Calculated properties

Compound & Symmetry & System & Theory & Remark & Result \\
\hline
V3Sn & P4/mmm & neutral V-on-Sn antisite, 32-atom cell & HISS & - & density of states within about 0.4 eV of the Fermi level 0.542 states/eV per atom \\
YSc₄N₅ & C2/m & - & MACE-MPA-0 (machine-learned potential) & - & shear modulus (Hill average) 148.1 GPa; Young's modulus (Hill average) 348.4 GPa; Poisson's ratio (Hill average) 0.176; longitudinal speed of sound in a polycrystal 9.049 km/s; transverse speed of sound in a polycrystal 5.675 km/s; elastic Debye temperature 807.5 K \\
SbSeCl & R-3m & sheet, 2 layers & PBEsol+D3(BJ) & - & electron effective mass 0.17 m_e \\
TiRu₄NiAl₂ & R3̄m & neutral Ru monovacancy (14-fold site), 32-atom host supercell, chemical potentials taken from the elemental phases & MACE-MPA-0 (machine-learned potential) & - & formation energy 1.65 eV \\
Cu2ZnCdGa2S6 & P1 & - & DFT-HSE06 & - & bulk modulus 72 GPa \\
Ti2Co2Pd & P4/mbm & (101) surface, 7.9 Å film & DFT-HSE06 & - & density of states within about 0.2 eV of the Fermi level 0.510 states/eV per atom \\
La₂InSi₂ & P4/mbm & - & DFT-r2SCAN & - & lattice constant a 7.544 Å; lattice constant c 4.488 Å \\
TlMnSbI6 & P312 & - & DFT-PBEsol & - & theoretical band gap 1.38 eV \\
ordered Mg₀.₂₅Cd₀.₆₂₅Hg₀.₁₂₅Te & Cm & Sb on the Te site (site 4 of 6), 6.25% Sb substitution & DFT-r2SCAN & doubtful: the moment doesn't fit the electron count, so bands are partly filled on this k-mesh & net spin moment of the cell 0.778 μB; largest spin moment on one atom 0.198 μB \\
Sc₆InS₄ & P2₁/m & neutral Sc monovacancy (6-fold site), supercell of 44 atoms & DFT (LDA) & - & density of states within about 0.4 eV of the Fermi level 0.568 states/eV per atom \\
AuAsTe & C2/m & - & r2SCAN+D3(BJ) & - & density of states within about 0.2 eV of the Fermi level 0.250 states/eV per atom \\
Pb₃Sn₂STe₄ & R3m & (112̄0)-oriented surface, 4.4 Å thick film & vdW-DF2 & doubtful: it includes the strain energy of another functional's geometry & surface energy 0.20 J/m2 \\
Mg₅RhCu₄ & P4/mmm & neutral Mg monovacancy (site 3 of 3), 40-atom host supercell, chemical potentials taken from the elemental phases & DFT-PBEsol & - & formation energy 2.45 eV \\
MgInAl & P4/nmm & (100) surface, 10.8 Å film & HSE12s & - & theoretical band gap 0.00 eV \\
VCr₅ & Cmmm & (010)-oriented surface, 6.0 Å thick film & vdW-DF3-opt1 & - & theoretical band gap 0.00 eV \\
Mg4HfZr3Rh4Ga4 & P-43m & - & DFT-PBEsol & - & formation energy -0.55 eV/atom \\
ordered Ga₀.₇₅Al₀.₂₅As & P3m1 & neutral Al antisite on the Ga site (site 3 of 6), 48-atom host supercell, chemical potentials taken from the elemental phases & PET-OMat-S+D3(BJ) (machine-learned potential) & - & formation energy -0.24 eV \\
In₂Al & Fddd & - & DFT-r2SCAN & - & volume 23.4 Å³/atom \\
Na₄SnSe₄ & P4̄2₁c & (001)-oriented surface, 10.9 Å thick film & DFT-PBEsol & - & electron affinity 3.96 eV \\
Sr₂MgSb₂ & Cmc2₁ & (100)-oriented surface, 7.1 Å thick film & SCAN+rVV10 & doubtful: it includes the strain energy of another functional's geometry & surface energy 0.90 J/m2 \\
Pt₂Cu₅ & C2/c & (001)-oriented surface, 10.2 Å thick film & DFT-HSE06 & - & work function 4.55 eV \\
ordered InP₀.₆₂₅Sb₀.₃₇₅ & Pm & neutral Sb antisite on the In site (site 6 of 8), 32-atom host supercell, chemical potentials taken from the elemental phases & DFT-HSE06 & doubtful: it includes the strain energy of another functional's geometry & formation energy 1.83 eV \\
Co₂Ni & I4₁/amd & (001)-oriented surface, 20.7 Å thick film & DFT-r2SCAN & - & work function 4.55 eV \\
BaY3Ru & Pmma & (001) surface, 13.3 Å film & DFT-HSE06 & - & density of states within about 0.2 eV of the Fermi level 0.873 states/eV per atom \\
MnAu₂Ag₆ & C2/m & (001)-oriented surface, 18.1 Å thick film & DFT-PBEsol & - & spin polarisation near the Fermi level -24.97 %; largest spin moment on one atom 4.106 μB \\
Rb₂KTaNb₂O₉ & P3m1 & - & DFT-PBEsol & - & formation energy -2.60 eV/atom \\
Sc₄FeRh₃ & I4/mmm & neutral Fe monovacancy, 32-atom host supercell, chemical potentials taken from the elemental phases & DFT-r2SCAN & doubtful: a missing or small moment may come from starting with too little spin, or none & formation energy -0.12 eV \\
CoAuIn₃ & P3m1 & - & DFT-PBEsol & without LO-TO splitting & highest zone-center phonon 188 cm-1 \\
Mg₅Zn & P6̄m2 & - & DFT-r2SCAN & - & theoretical band gap 0.00 eV \\
YGa₆ & P4/nbm & neutral Y antisite on the Ga site (5-fold site), 28-atom simulation cell, Ga-rich chemical potentials & DFT-PBEsol & doubtful & formation energy 3.74 eV \\
BaCaZnAs2 & Cmc21 & (110) surface, 4.2 Å film & DFT-PBEsol & - & ionization potential 3.33 eV \\
WRh2 & I41/amd & (001) surface, 5.7 Å film & DFT-PBEsol & - & work function 4.98 eV \\